| compound | system | functional | remark | result |
|---|---|---|---|---|
| TiN(100) (clean surface) | reaction C2F3O2* → C2F3O* + O* at a full inhibitor layer of CF3COOH (bound by CF3COOH → C2O2F3* + ½ H2; 5.6 per nm²), 1.78 nm² cell | RPBE//r2SCAN+rVV10 | r2SCAN+rVV10 missed its lab check on layers' densities and losses; the products may lie far above their lowest places | ΔE_rxn (adsorbed products) 2.62 eV |
| non-crystalline HfO₂ with 6.7 surface OH groups per square nanometer | reaction [C6H4N3]* + Hf(NMe2)4 → NMe2* + [C6H4N3]Hf(NMe2)3* (Hf(NMe2)4 = tetrakis(dimethylamido)hafnium) at a full inhibitor layer of benzotriazole (bound by benzotriazole + OH* → C6H4N3* + H2O; 4.2 per nm²), less one molecule per cell,, 1.19 nm² cell | r2SCAN+rVV10 | not checked against measurements; in the adsorbed product the ligand only bridges to the surface; one patch of a glass that a learned potential made | reaction energy from the separated reactants to the adsorbed products -1.12 eV |
| α-cristobalite SiO2(101) with 4.9 single silanols per nm² | reaction O-H* + Mo(PhEt)2 → O-Mo(PhEt)(PhEt·H)* (Mo(PhEt)2 = bis(ethylbenzene)molybdenum), 1.63 nm² cell | rev-vdW-DF2//r2SCAN+rVV10 | not checked against measurements | reaction energy from the separated reactants to the adsorbed products -0.52 eV |
| bare W(110) | TaCl5 adsorbed on a full inhibitor layer of butanethiol (bound by BuSH → C4H9S* + ½ H2; 6.1 per nm²), less one molecule per cell,, 1.48 nm² cell | r2SCAN+rVV10 | not checked against measurements; it binds more strongly between the inhibitors; the adsorbed precursor is ionized, so this holds only at about one per cell; the reference layer relaxed to a lower form | molecular adsorption energy (negative if bound) -1.00 eV |
| clean Cu(111) | reaction [C4H9S]* + SiH(NMe2)3 → NMe2* + [C4H9S]SiH(NMe2)2 (SiH(NMe2)3 = tris(dimethylamino)silane) at a full inhibitor layer of butanethiol (bound by BuSH → C4H9S* + ½ H2; 6.1 per nm²), less one molecule per cell,, 1.48 nm² cell, gas at 10 Pa | transition-state theory on rev-vdW-DF2//r2SCAN+rVV10 | not checked against measurements; from a constrained structure, not a true saddle; with estimated vibrations | common logarithm of the forward reaction rate coefficient (per second, from the adsorbed state) at 250 °C -22.2 |
| clean Ru(0001) | reaction Ru(acac)2(CO)2 → Ru(acac)2(CO)* + CO* (Ru(acac)2(CO)2 = bis(acetylacetonato)dicarbonylruthenium) at a full inhibitor layer of bis(dimethylamino)dimethylsilane (bound by SiMe2(NMe2)2 → SiC6H17N2* + ½ H2; 1.9 per nm²), 1.57 nm² cell | rev-vdW-DF2//r2SCAN+rVV10 | not checked against measurements; from a constrained structure, not a true saddle; the inhibitors move aside, over an unknown barrier; the top may be a constrained point on the way into the layer; the top may be too high | transition-state energy relative to the separated reactants 1.43 eV; change in transition-state energy due to the inhibitor (inhibited − uninhibited, most favorable site on each) 4.42 eV |